First-principles data

- ScGa3O6 [Cm]: DFT (PBEsol) mean distance between the scandium site and the 6 closest atoms 2.097 Å
- ScSbSTe2 [Cm]: DFT (PBEsol) mean distance between the scandium site and the 6 closest atoms 2.822 Å
- Sc2GeSiO7 [Cm]: DFT (r2SCAN) mean distance between the scandium site and the 6 closest atoms 2.128 Å
- ScGa2AlO6 [Cm]: DFT (PBEsol) mean distance between the scandium site and the 6 closest atoms 2.096 Å
- InScO3 [C2/m]: DFT (PBEsol) mean distance between the scandium site and the 6 closest atoms 2.140 Å
- Zn2ScAl3O8 [Cm]: DFT (PBE) mean distance between the scandium site and the 6 closest atoms 2.151 Å
- Cu2ScAlO4 [C2/m]: DFT (PBEsol) mean distance between the scandium site and the 6 closest atoms 2.086 Å
- La2ScAlO6 [C2/m]: DFT (r2SCAN) mean distance between the scandium site and the 6 closest atoms 2.082 Å
- ScGaO3 [C2/m]: DFT (PBEsol) mean distance between the scandium site and the 6 closest atoms 2.126 Å